Simulation summary

compound	symmetry	system	theory	remark	E_form [eV atom⁻¹]	expt.
ordered W0.5Mo0.5SSe	#187	-	r²SCAN	doubtful: it includes the strain energy of another functional's geometry	-0.80	-
lithium bisulfide	#54	-	MS2	doubtful: it includes the strain energy of another functional's geometry	-0.86	LiHS (phase not stated): formation enthalpy -60.1 kcal/mol (298 K)
Cd6Se5Te	#146	-	LDA	-	-0.50	-
Hf3Bi2S3	P-62m	-	MS2	doubtful: it includes the strain energy of another functional's geometry	-0.84	-
ordered Sn0.75Si0.25	#115	-	PET-OMAD-S (machine-learned potential)	-	0.10	-
ordered Ta0.75Nb0.25Se2	-	atomically thin sheet	r²SCAN	doubtful: it includes the strain energy of another functional's geometry	-0.89	-
ZrSiN2O	Cc	-	revPBE	doubtful: it includes the strain energy of another functional's geometry	-1.61	-
La2AsF2Cl	P4mm	-	r²SCAN	-	-3.15	-
ordered Pd2Ge0.5Si0.5	#187	-	r²SCAN+rVV10	doubtful: it includes the strain energy of another functional's geometry	-0.43	-
Zn2Hg3CdS6	#156	-	GGA-PBEsol	doubtful: it includes the strain energy of another functional's geometry	-0.43	-
GeSb2Se2Te2	#44	-	GGA-PBEsol	-	-0.10	-
MnNi2CoB2	Cm	-	PET-OMat-S (machine-learned potential)	-	-0.26	-
MnSnNP	P3m1	-	MACE-MPA-0 (machine-learned potential)	-	0.00	-
ordered Sc0.5Ga0.5N	#33	-	PET-OMAD-S (machine-learned potential)	-	-1.16	-
Hf3TiO8	C222	-	GGA-PBEsol	-	-3.54	-
NiCoPd2	#187	-	SevenNet-0 (machine-learned potential)	-	0.09	-
Rh4GdB4	#137	-	PBE+U	-	-0.57	-
GeSnSeTe	R3m	-	WC	-	-0.30	-
NbTaO5	#6	-	rSCAN	doubtful: it includes the strain energy of another functional's geometry	-2.93	-
SiO2	Fd-3m	-	LDA	-	-3.01	formation enthalpy -905.5 kJ/mol, or -3.128 eV/atom (high cristobalite, 298 K)
Y3Sc2GaN6	P3m1	-	GGA-PBE	-	-1.44	-
RbMnV2O7	P2/c	-	PBE+U	-	-2.28	-
ordered ZnTe0.5Se0.5	#156	-	MACE-MPA-0 (machine-learned potential)	-	-0.59	-
ordered In0.25Al0.75P0.5As0.5	#42	-	PET-OMat-S (machine-learned potential)	-	-0.46	-
In3P2Sb	#20	-	PET-MAD-S 1.6 (machine-learned potential)	-	-0.29	-
Zn5CdSe3Te3	#156	-	r²SCAN+rVV10	-	-0.62	-
HfSSe	-	sheet	GGA-PBE	doubtful: it includes the strain energy of another functional's geometry	-1.26	-
ordered Cd0.25Hg0.75S0.5Se0.5	#156	-	GGA-PBEsol	-	-0.27	-
D022 tantalum trialuminide	#139	-	PET-OMat-S (machine-learned potential)	-	-0.32	formation enthalpy -0.283 eV/atom (298 K)
Mg7Li	#187	-	LDA	-	-0.02	-
ordered Cs0.5Rb0.5PbBr3	#123	-	PET-MAD-S 1.6 (machine-learned potential)	-	-1.56	-
ordered MgBr0.5Cl1.5	#12	-	r²SCAN	doubtful: it includes the strain energy of another functional's geometry	-2.06	-